Crystal  Symmetry  Functional  Minimum optical phonon frequency ω_min at the Γ point (imaginary modes negative) [cm^-1]
Cu2AsSe2S  Cmc2_1  PET-OMat-S (machine-learned potential)  55.63
Ni2Ti3  P4/mmm  PET-OMat-S (machine-learned potential)  59.07